The step along [1-12] on the (110) surface of Rh in Fm-3m (unreconstructed, one layer high) was studied in PBEsol (remark: the same calculation in r2SCAN+rVV10 missed its lab check; not converged with the slab's thickness or the k-mesh), where its step formation energy per length (extrapolated to an isolated step from terraces 4.4 to 13.1 Å wide) equals 61.0 meV/Å.